{"formula": "CaCu3B", "sg": "P-6m2, #187", "xc": "PBEsol", "elastic constant C33 [GPa]": 102.9, "elastic constant C44 [GPa]": 26.16, "free-carrier plasma energy averaged over all directions [eV]": 5.911, "Drude ħω_p (ab-plane component) [eV]": 4.494, "intraband plasma energy for polarisation parallel to the c axis [eV]": 8.027, "(ρλ)_avg over directions [10⁻¹⁶ Ω m²]": 10.10}
{"formula": "V4C2PS", "sg": "P-6m2, #187", "xc": "PBEsol", "elastic constant C33 [GPa]": 372.2, "elastic constant C44 [GPa]": 185.9, "VRH Poisson's ratio": 0.245, "longitudinal wave velocity of the polycrystalline aggregate [km s⁻¹]": 8.711, "transverse sound velocity v_t of the polycrystalline aggregate [km s⁻¹]": 5.061, "Debye temperature Θ_D from the average sound velocity [K]": 755.6}
{"formula": "TaV4CN4", "sg": "P3m1, #156", "xc": "PBEsol", "elastic constant C33 [GPa]": 889.9, "elastic constant C44 [GPa]": 231.8, "VRH Poisson's ratio": 0.218, "longitudinal wave velocity of the polycrystalline aggregate [km s⁻¹]": 8.860, "transverse sound velocity v_t of the polycrystalline aggregate [km s⁻¹]": 5.318, "Debye temperature Θ_D from the average sound velocity [K]": 842.7}
{"formula": "Mg3Sc3Au2", "sg": "P-62m, #189", "xc": "PBEsol", "elastic constant C33 [GPa]": 99.79, "elastic constant C44 [GPa]": 17.24, "VRH Poisson's ratio": 0.368, "longitudinal wave velocity of the polycrystalline aggregate [km s⁻¹]": 4.133, "transverse sound velocity v_t of the polycrystalline aggregate [km s⁻¹]": 1.887, "Debye temperature Θ_D from the average sound velocity [K]": 229.6}
{"formula": "Ta2Mo3", "sg": "R-3m, #166", "xc": "HSE06", "elastic constant C33 [GPa]": 340.4, "elastic constant C44 [GPa]": 137.3, "VRH Poisson's ratio": 0.313, "longitudinal wave velocity of the polycrystalline aggregate [km s⁻¹]": 5.519, "transverse sound velocity v_t of the polycrystalline aggregate [km s⁻¹]": 2.878, "Debye temperature Θ_D from the average sound velocity [K]": 377.8}
{"formula": "Ba2PtH4", "sg": "I4/mmm", "xc": "PBEsol", "elastic constant C33 [GPa]": 61.64, "elastic constant C44 [GPa]": 8.74, "VRH Poisson's ratio": 0.324, "longitudinal wave velocity of the polycrystalline aggregate [km s⁻¹]": 2.979, "transverse sound velocity v_t of the polycrystalline aggregate [km s⁻¹]": 1.521, "Debye temperature Θ_D from the average sound velocity [K]": 198.7}
{"formula": "Hf4CuZn", "sg": "P4/mmm", "xc": "HSE06", "elastic constant C33 [GPa]": 163.8, "elastic constant C44 [GPa]": 98.50, "VRH Poisson's ratio": 0.247, "longitudinal wave velocity of the polycrystalline aggregate [km s⁻¹]": 4.178, "transverse sound velocity v_t of the polycrystalline aggregate [km s⁻¹]": 2.422, "Debye temperature Θ_D from the average sound velocity [K]": 297.4}
{"formula": "Ba2CaSb2", "sg": "P-3m1, #164", "xc": "PBEsol", "elastic constant C33 [GPa]": 49.64, "elastic constant C44 [GPa]": 14.77, "VRH Poisson's ratio": 0.348, "longitudinal wave velocity of the polycrystalline aggregate [km s⁻¹]": 2.991, "transverse sound velocity v_t of the polycrystalline aggregate [km s⁻¹]": 1.443, "Debye temperature Θ_D from the average sound velocity [K]": 141.8}
{"formula": "BaAuAs", "sg": "P-6m2, #187", "xc": "HSE06", "elastic constant C33 [GPa]": 87.28, "elastic constant C44 [GPa]": 25.13, "VRH Poisson's ratio": 0.249, "longitudinal wave velocity of the polycrystalline aggregate [km s⁻¹]": 3.503, "transverse sound velocity v_t of the polycrystalline aggregate [km s⁻¹]": 2.024, "Debye temperature Θ_D from the average sound velocity [K]": 221.5}
{"formula": "InSiP", "sg": "R3m", "xc": "PBEsol", "elastic constant C33 [GPa]": 158.0, "elastic constant C44 [GPa]": 32.62, "VRH Poisson's ratio": 0.269, "theoretical Vickers hardness (H_v, empirical model) [GPa]": 5.947, "longitudinal wave velocity of the polycrystalline aggregate [km s⁻¹]": 5.511, "transverse sound velocity v_t of the polycrystalline aggregate [km s⁻¹]": 3.098}
{"formula": "BaNbNO2", "sg": "P4mm, #99", "xc": "r²SCAN", "elastic constant C33 [GPa]": 79.89, "elastic constant C44 [GPa]": 81.01, "VRH Poisson's ratio": 0.238, "longitudinal wave velocity of the polycrystalline aggregate [km s⁻¹]": 5.624, "transverse sound velocity v_t of the polycrystalline aggregate [km s⁻¹]": 3.297, "Debye temperature Θ_D from the average sound velocity [K]": 445.0}
{"formula": "Ag3AuTeSe", "sg": "R3", "xc": "PBEsol", "elastic constant C33 [GPa]": 165.6, "elastic constant C44 [GPa]": 7.14, "VRH Poisson's ratio": 0.405, "longitudinal wave velocity of the polycrystalline aggregate [km s⁻¹]": 2.914, "transverse sound velocity v_t of the polycrystalline aggregate [km s⁻¹]": 1.166, "Debye temperature Θ_D from the average sound velocity [K]": 138.6}